{"compound": "hydroxylated monoclinic HfO₂(1̄11) surface (2.3 terminal OH/nm², 2.3 bridging OH/nm²)", "system": "surface Hf atom (bonded to 6 O and H, and to C of the adsorbate; 1.5 Å below the adsorbate-free surface's top heavy atom; one of 2 alike) beside intact adsorbed AlMe3, coverage = 0.76/nm2", "method": "r²SCAN ΔSCF on r²SCAN+rVV10 geometries", "remark": "its lab check passed, but had no case like this; its calibration, in a metal, may not carry over; less sure for a transition metal in a compound", "core-level Hf 4f7/2 binding energy (from the vacuum level of the adsorbate-free surface, calibrated to one measured line) [eV]": 21.35}
{"compound": "dried a-SiO₂ with strained, exposed Si atoms and 1.4 free OH groups per nm²", "system": "Hf atom (bonded to 3 N and 5 C, and to O of the surface) of intact adsorbed HfCp(NMe2)3, coverage = 0.69/nm2", "method": "PBEsol ΔSCF on r²SCAN+rVV10 geometries", "remark": "its lab check passed, but had no case like this; one small patch, and a learned potential made the glass; the surface is metastable, as it has a lower form; partly dissociated, with a bond stretched by over 18%; its calibration, in a metal, may not carry over; less sure for a transition metal in a compound", "core-level Hf 4f7/2 binding energy (from the vacuum level of the adsorbate-free surface, calibrated to one measured line) [eV]": 22.07}
{"compound": "clean AlN(101̄0) slab", "system": "Hf atom (bonded to 4 Cl, and to 2 N of the surface) of intact adsorbed HfCl4, coverage = 1.08/nm2", "method": "HSE06 ΔSCF on r²SCAN+rVV10 geometries", "remark": "its lab check passed, but had no case like this; its calibration, in a metal, may not carry over; less sure, as electrons probably drifted into a level that the hole pulls down; less sure for a transition metal in a compound", "core-level Hf 4f7/2 binding energy (from the vacuum level of the adsorbate-free surface, calibrated to one measured line) [eV]": 22.36}
{"compound": "p(2×1)-O/Mo(110) (0.5 ML, threefold hollow)", "system": "Hf atom (bonded to 4 Br, and to 2 O of the surface) of intact adsorbed HfBr4, coverage = 0.89/nm2", "method": "r²SCAN ΔSCF on r²SCAN+rVV10 geometries", "remark": "its lab check passed, but had no case like this; partly dissociated, with a bond stretched by over 18%; its calibration, in a metal, may not carry over; less sure for a transition metal in a compound", "core-level Hf 4f7/2 binding energy (from the Fermi level, calibrated to one measured line) [eV]": 16.34}
{"compound": "Si(100)-(2×1):Cl with Cl–Si–Si–Cl dimers", "system": "Hf atom (in C4H12HfO4; bonded to 4 O, and to 2 Cl of the surface) of reacted Hf(OMe)4 (turned into C4H12Cl2HfO4 (with Cl2 from the slab, on Si)), coverage = 0.85/nm2", "method": "r²SCAN ΔSCF on r²SCAN+rVV10 geometries", "remark": "its lab check passed, but had no case like this; its calibration, in a metal, may not carry over; other products may be lower; less sure for a transition metal in a compound", "core-level Hf 4f7/2 binding energy (from the vacuum level of the adsorbate-free surface, calibrated to one measured line) [eV]": 21.86}
{"compound": "amorphous Si3N4 with 4.3 NH2 and 4.3 NH per nm²", "system": "Hf atom (bonded to 4 N, and to N of the surface) of intact adsorbed Hf(NMe2)4, coverage 0.86 per nm²", "method": "PBEsol ΔSCF on r²SCAN+rVV10 geometries", "remark": "its lab check passed, but had no case like this; one small patch, and a learned potential made the glass; the surface is metastable, as it has a lower form; its calibration, in a metal, may not carry over; a bond of the surface opens; less sure for a transition metal in a compound", "core-level Hf 4f7/2 binding energy (from the vacuum level of the adsorbate-free surface, calibrated to one measured line) [eV]": 19.73}
{"compound": "hydroxylated α-Al2O3(0001), with 15.3 bridging OH per nm²", "system": "Hf atom (in C3H8HfN; bonded to N, and to 3 O of the surface) of the adsorbed product of the step O-H* + (O)2Hf(NEtMe)2* → (O)3Hf(NEtMe)* + HNEtMe (earlier: Hf(NEtMe)4 binds at O-H and loses NEtMe as HNEtMe, then the grafted group loses NEtMe as HNEtMe to another O-H), coverage 0.73 per nm²", "method": "r²SCAN ΔSCF on r²SCAN+rVV10 geometries", "remark": "its lab check passed, but had no case like this; its calibration, in a metal, may not carry over; the product may have lower forms; less sure for a transition metal in a compound", "core-level Hf 4f7/2 binding energy (from the vacuum level of the adsorbate-free surface, calibrated to one measured line) [eV]": 19.61}